{"compound": "alpha-aluminum(III) oxide", "space_group": "R-3c", "system": "(Si_Al + Y_Al) complex, charge 0, spin 1/2, about C3 symmetry, nucleus: O with 1 Si at 1.71 Å and 3 Al at 1.90 to 2.11 Å, 1.71 Å from the atom with the most spin, mean of 3 alike", "method": "r2SCAN on HSE06 geometries", "remark": "this charge is never the stable one; in a test radical the isotropic part was over 25% off the all-electron value", "isotropic hyperfine interaction with the oxygen-17 nucleus [MHz]": -41.7, "electron–nuclear dipolar coupling constant T for ¹⁷O (A∥ = A_iso + 2T) [MHz]": -5.01}
{"compound": "HfZrO4 (hafnium zirconate)", "space_group": "Pc", "system": "(Ga_Hf + V_O) complex, polar orthorhombic phase, Hf and Zr in alternate (001) planes, charge 0, spin 1/2, on the O site with 2 Hf and 1 Zr at a mean 2.11 Å, about C1 symmetry, nucleus: O with 1 Hf at 2.03 Å and 2 Zr at 2.04 to 2.13 Å, 2.75 Å from the atom with the most spin", "method": "DD-PBE0 on HSE06 geometries", "remark": "this charge is never the stable one", "isotropic hyperfine interaction with the oxygen-17 nucleus [MHz]": -22.8, "electron–nuclear dipolar coupling constant T for ¹⁷O (A∥ = A_iso + 2T) [MHz]": -3.40, "eQV_zz/h at the ¹⁷O nucleus [MHz]": -1.04, "Voronoi atomic spin population ρ [electrons]": 0.042}
{"compound": "monoclinic zirconium(IV) oxide", "space_group": "P2_1/c", "system": "Pd_Zr center, charge -3, spin 1/2, about C1 symmetry, nucleus: O with 3 Zr at 2.12 to 2.17 Å and 1 Pd at 2.26 Å, 2.26 Å from the atom with the most spin", "method": "DD-PBE0 on HSE06 geometries", "isotropic hyperfine interaction with the oxygen-17 nucleus [MHz]": -53.0, "electron–nuclear dipolar coupling constant T for ¹⁷O (A∥ = A_iso + 2T) [MHz]": -12.2, "Voronoi atomic spin population ρ [electrons]": 0.072}
{"compound": "monoclinic HfO2", "space_group": "P21/c", "system": "S on O's site next to Sr on Hf's site, charge +1, spin 1/2, on the O site with 3 Hf at a mean 2.08 Å, about C1 symmetry, nucleus: O with 3 Hf at 2.04 to 2.13 Å, 2.55 Å from the atom with the most spin", "method": "PBEsol on HSE06 geometries", "remark": "this charge is never the stable one", "isotropic hyperfine interaction with the oxygen-17 nucleus [MHz]": -13.6, "electron–nuclear dipolar coupling constant T for ¹⁷O (A∥ = A_iso + 2T) [MHz]": -9.67, "eQV_zz/h at the ¹⁷O nucleus [MHz]": 0.91, "Voronoi atomic spin population ρ [electrons]": 0.064}
{"compound": "A-type lanthanum sesquioxide", "system": "(Al_La + N_O) complex, charge +2, spin 1/2, on the O site with 4 La at a mean 2.39 Å, about C1 symmetry, nucleus: O with 5 La at 2.42 to 2.98 Å, 3.14 Å from the atom with the most spin", "method": "PBEsol on HSE06 geometries", "isotropic hyperfine interaction with the oxygen-17 nucleus [MHz]": -5.33, "electron–nuclear dipolar coupling constant T for ¹⁷O (A∥ = A_iso + 2T) [MHz]": -5.55, "eQV_zz/h at the ¹⁷O nucleus [MHz]": 0.80, "Voronoi atomic spin population ρ [electrons]": 0.037}
{"compound": "β-Ga2O3", "space_group": "C2/m", "system": "Li on Ga's site next to a vacancy of O, charge -1, spin 1/2, on the O site with 3 Ga at a mean 1.91 Å and the Ga site with 6 O at a mean 2.00 Å, about C1 symmetry, nucleus: O with 3 Ga at 1.84 to 1.95 Å, 3.53 Å from the atom with the most spin", "method": "DD-PBE0 on HSE06 geometries", "remark": "this charge is never the stable one", "isotropic hyperfine interaction with the oxygen-17 nucleus [MHz]": -13.1, "electron–nuclear dipolar coupling constant T for ¹⁷O (A∥ = A_iso + 2T) [MHz]": -2.36, "eQV_zz/h at the ¹⁷O nucleus [MHz]": 5.81, "Voronoi atomic spin population ρ [electrons]": 0.019}
{"compound": "MgO", "space_group": "Fm-3m", "system": "Sc on Mg's site next to a vacancy of Mg, charge +1, spin 1, about C2v symmetry, nucleus: O with 6 Mg at 2.07 to 2.13 Å, 2.95 Å from the atom with the most spin, mean of 2 alike", "method": "DD-PBE0 on HSE06 geometries", "remark": "HSE06, which gave the structure, may spread the hole too far", "isotropic hyperfine interaction with the oxygen-17 nucleus [MHz]": -1.11, "electron–nuclear dipolar coupling constant T for ¹⁷O (A∥ = A_iso + 2T) [MHz]": -2.07, "eQV_zz/h at the ¹⁷O nucleus [MHz]": -0.65, "Voronoi atomic spin population ρ [electrons]": 0.021}
{"compound": "zircon-type ZrSiO4", "system": "(V_O + V_Si) complex, charge -3, spin 1/2, about Cs symmetry, nucleus: O with 2 Zr at 1.92 to 2.00 Å, 4.57 Å from the atom with the most spin", "method": "DD-PBE0 on HSE06 geometries", "isotropic hyperfine interaction with the oxygen-17 nucleus [MHz]": -2.32, "electron–nuclear dipolar coupling constant T for ¹⁷O (A∥ = A_iso + 2T) [MHz]": -2.47, "eQV_zz/h at the ¹⁷O nucleus [MHz]": 1.30, "Voronoi atomic spin population ρ [electrons]": 0.032}
{"compound": "cubic yttrium sesquioxide", "space_group": "Ia-3", "system": "(N_O + N_O) complex, charge +2, spin 1, about C2 symmetry, nucleus: O with 4 Y at 2.22 to 2.35 Å, 3.03 Å from the atom with the most spin, mean of 2 alike", "method": "DFT-HSE06", "isotropic hyperfine interaction with the oxygen-17 nucleus [MHz]": 0.68, "electron–nuclear dipolar coupling constant T for ¹⁷O (A∥ = A_iso + 2T) [MHz]": -0.15, "Voronoi atomic spin population ρ [electrons]": -0.001, "p-orbital spin population in the atom's PAW sphere [electrons]": -0.002}
{"compound": "alpha-quartz SiO2", "space_group": "P3221", "system": "Hf on Si's site next to interstitial O, charge +2, spin 1, about C1 symmetry, nucleus: O with 2 Si at 1.61 to 1.62 Å, 2.57 Å from the atom with the most spin", "method": "DD-PBE0 on HSE06 geometries", "isotropic hyperfine interaction with the oxygen-17 nucleus [MHz]": -2.02, "electron–nuclear dipolar coupling constant T for ¹⁷O (A∥ = A_iso + 2T) [MHz]": -1.28, "eQV_zz/h at the ¹⁷O nucleus [MHz]": -5.44, "Voronoi atomic spin population ρ [electrons]": 0.009}
{"compound": "HfSiO4 (hafnium(IV) silicate)", "space_group": "I4_1/amd", "system": "(La_Hf + Ti_Hf) complex, charge +1, spin 1, about C1 symmetry, nucleus: O with 1 Si at 1.64 Å and 1 Hf at 2.07 Å, with the most spin", "method": "DD-PBE0 on HSE06 geometries", "isotropic hyperfine interaction with the oxygen-17 nucleus [MHz]": -30.2, "electron–nuclear dipolar coupling constant T for ¹⁷O (A∥ = A_iso + 2T) [MHz]": -50.2, "eQV_zz/h at the ¹⁷O nucleus [MHz]": -9.97, "Voronoi atomic spin population ρ [electrons]": 0.612}
{"compound": "rutile (titanium(IV) oxide)", "system": "Os_Ti center, charge +2, spin 1, about C2h symmetry, nucleus: O with 1 Os at 1.87 Å and 2 Ti at 2.09 to 2.10 Å, 1.87 Å from the atom with the most spin, mean of 2 alike", "method": "DD-PBE0 on HSE06 geometries", "isotropic hyperfine interaction with the oxygen-17 nucleus [MHz]": -0.90, "electron–nuclear dipolar coupling constant T for ¹⁷O (A∥ = A_iso + 2T) [MHz]": -7.97, "eQV_zz/h at the ¹⁷O nucleus [MHz]": -1.55, "Voronoi atomic spin population ρ [electrons]": 0.085}